* TaRb3S4 [Pnma, no. 62]: r2SCAN r²SCAN bandgap excluding SOC 3.20 eV
* TaAlO4 [I4_1md, no. 109]: r2SCAN r²SCAN bandgap excluding SOC 3.22 eV
* C5H12ClN [P2_1/c, no. 14]: r2SCAN r²SCAN bandgap excluding SOC 4.99 eV
* C18H14N2 [P2_1, no. 4]: r2SCAN r²SCAN bandgap excluding SOC 2.51 eV
* YScO2S [P21/m]: r2SCAN r²SCAN bandgap excluding SOC 3.29 eV
* CsRbN2O6 [C2/c, no. 15]: r2SCAN r²SCAN bandgap excluding SOC 3.72 eV
* C5H3ClN2O2 [P2_1/c, no. 14]: r2SCAN r²SCAN bandgap excluding SOC 2.76 eV
* Pb2NaKF6 [P2_1/c, no. 14]: r2SCAN r²SCAN bandgap excluding SOC 4.18 eV
* GaSc3O6 [R-3, no. 148]: r2SCAN r²SCAN bandgap excluding SOC 4.96 eV
* Pb2C2O4Cl2 [C2/m, no. 12]: r2SCAN r²SCAN bandgap excluding SOC 3.27 eV
* CuAlSeS [I212121]: r2SCAN r²SCAN bandgap excluding SOC 1.82 eV
* GaRhMnTa [F-43m, no. 216]: r2SCAN r²SCAN bandgap excluding SOC 0.23 eV
* ZrAgCsSe2S [P2_1/m, no. 11]: r2SCAN r²SCAN bandgap excluding SOC 1.16 eV
* C13H8N4S4 [C2/c]: r2SCAN r²SCAN bandgap excluding SOC 2.50 eV
* AgInCr2O8·2H2O [P-1]: r2SCAN r²SCAN bandgap excluding SOC 1.62 eV
* RhGaMgO4 [Imma, no. 74]: r2SCAN r²SCAN bandgap excluding SOC 1.06 eV
* V3GaO9 [C2/c, no. 15]: r2SCAN r²SCAN bandgap excluding SOC 2.81 eV
* TiAs2O7 [P21/c]: r2SCAN r²SCAN bandgap excluding SOC 3.44 eV
* Na6SbO5I [F-43m]: r2SCAN r²SCAN bandgap excluding SOC 1.97 eV
* LuYO4 [Cm, no. 8]: r2SCAN r²SCAN bandgap excluding SOC 4.37 eV
* CdKRb2Cl5 [Immm, no. 71]: r2SCAN r²SCAN bandgap excluding SOC 4.25 eV
* In3Tl4NaBr8 [R-3m, no. 166]: r2SCAN r²SCAN bandgap excluding SOC 1.65 eV
* SrBaSi4 [Pnma, no. 62]: r2SCAN r²SCAN bandgap excluding SOC 1.01 eV
* Bi2PtRuZr2 [I-42d, no. 122]: r2SCAN r²SCAN bandgap excluding SOC 0.88 eV
* KH3As4O12 [P1, no. 1]: r2SCAN r²SCAN bandgap excluding SOC 3.89 eV
* AgCs3Te2O8 [P-3m1, no. 164]: r2SCAN r²SCAN bandgap excluding SOC 2.11 eV
* KCd2P3O10 [P21/m]: r2SCAN r²SCAN bandgap excluding SOC 4.27 eV
* AuMgLaP2 [P3m1, no. 156]: r2SCAN r²SCAN bandgap excluding SOC 0.61 eV
* GaLaSe2 [C2, no. 5]: r2SCAN r²SCAN bandgap excluding SOC 0.38 eV
* V2MgO6 [P2_1, no. 4]: r2SCAN r²SCAN bandgap excluding SOC 1.71 eV
* SbSiSe3 [R-3, no. 148]: r2SCAN r²SCAN bandgap excluding SOC 0.76 eV
* Na2PtB2O6 [R-3, no. 148]: r2SCAN r²SCAN bandgap excluding SOC 2.62 eV